DFT results

WMoSe2Te2 [P3m1], Cr substituting for W, 1 in 4 by rev-vdW-DF2 (remark: doubtful) → cell parameter a 3.412 Å, cell parameter along the c axis 13.55 Å, average bond length at the dopant site (6 nearest neighbors) 2.569 Å, per-atom volume change ΔV/V0 -0.715 %
rock-salt PbSe [Fm-3m] by PBEsol → cell parameter a 6.107 Å, density ρ 8.346 g/cc, mean nearest-neighbour distance 3.053 Å, average distance from Se to its 6 nearest neighbors 3.053 Å [expt.: a = 6.147 Å (300 K), density = 8.26 g/cm³ (rock salt)]
InAlN2 [P3m1] by PBE → cell parameter a 3.340 Å, cell parameter along the c axis 16.44 Å
TaVO5 [#11], N_{O} (next to 1 V), 5% N-doped by r2SCAN → cell parameter a 3.915 Å, lattice constant b 3.733 Å, cell parameter along the c axis 12.38 Å, d_avg (doped site to nearest atom) 1.662 Å, per-atom volume change ΔV/V0 0.248 %
Cu2ZnZrS4 [#121] by PBEsol → cell parameter a 5.438 Å, cell parameter along the c axis 10.50 Å, density ρ 4.407 g/cc, mean nearest-neighbour distance 2.308 Å, average distance from Zr to its 4 nearest neighbors 2.423 Å
8H-ZnS [P63mc], N substituting for S (site 4 of 4), 4.17% N by PBEsol → cell parameter a 3.762 Å, cell parameter along the c axis 24.62 Å, average bond length at the dopant site (4 nearest neighbors) 1.962 Å, per-atom volume change ΔV/V0 -2.106 %
ZnAl4HfN6 [#8] by PBEsol → cell parameter a 5.585 Å, lattice constant b 9.679 Å, cell parameter along the c axis 5.039 Å, density ρ 5.314 g/cc, mean nearest-neighbour distance 1.910 Å, average distance from Zn to its 4 nearest neighbors 2.068 Å
HfZrSi2O8 [I-4m2], Nb substituting for Hf, 1 in 4 by PBE → cell parameter a 6.666 Å, cell parameter along the c axis 6.002 Å, average bond length at the dopant site (8 nearest neighbors) 2.188 Å, per-atom volume change ΔV/V0 -0.159 %
C, O_{C} in a sheet, 1 of 32 replaced by r2SCAN → cell parameter a 2.458 Å, thickness between the outermost atoms 0.000 Å, average bond length at the dopant site (3 nearest neighbors) 1.484 Å, relative variation of the area per atom -0.007 %
Mg2Zn2SSe3 [#156], N_{S}, 1 of 4 replaced by r2SCAN → cell parameter a 4.000 Å, cell parameter along the c axis 13.20 Å, average bond length at the dopant site (4 nearest neighbors) 2.021 Å, per-atom volume change ΔV/V0 -3.099 %
Sc2AlN3 [#12] by PBE → cell parameter a 9.723 Å, lattice constant b 4.445 Å, cell parameter along the c axis 6.176 Å, interaxial angle β in the conventional cell 107.7 °
CdZnTe2 [#160] by PBE → cell parameter a 4.519 Å, cell parameter along the c axis 22.27 Å, density ρ 5.478 g/cc, mean nearest-neighbour distance 2.726 Å, smallest interatomic separation 2.674 Å
ZrZn2Ga [#123] by PBEsol → cell parameter a 3.963 Å, cell parameter along the c axis 4.090 Å
SnPtS2Se2 [#6] by r2SCAN+rVV10 → cell parameter a 5.688 Å, lattice constant b 3.698 Å, cell parameter along the c axis 6.369 Å
Mg2ZnO3, slab model of the (10-10) surface, ≈10-Å-thick layer, film plane {211} in the underlying cubic frame by PBEsol → cell parameter a 2.999 Å, lattice constant b 7.310 Å, mean nearest-neighbour distance 1.989 Å, thickness between the outermost atoms 9.450 Å
GeSi5N8 [#82], Al_{Si} (site 1 of 2), 1 of 10 replaced by PBEsol → cell parameter a 6.538 Å, cell parameter along the c axis 6.570 Å, average bond length at the dopant site (4 nearest neighbors) 1.859 Å, per-atom volume change ΔV/V0 1.518 %